HSE predicts that Zr5Mo2 in I4/mmm has an electronic DOS in a window of about ±0.2 eV centered on the Fermi energy of 0.912 states/eV per atom.

v2-sregTM gives Ag5Al4 in P-1 an electronic DOS in a window of about ±0.2 eV centered on the Fermi energy of 0.213 states/eV per atom.